DFT results

RPBE//rev-vdW-DF2 gives the reaction SiH* → H* + Si* on Rh(211) precovered with 20.6 Si per nm² (1.07 nm² cell) (remark: the layer has a lower arrangement that the search missed; the barrier may be too high, as the path starts above the reactants' lowest state; counts from the reactant's rearranged layer; the top may be too high, as its layer is in a higher form than the reactant's; a lower path, on which other bonds change too, may exist) a transition-state destabilization relative to the clean surface, both energies referenced to the gas (positive = less stable) of 3.26 eV.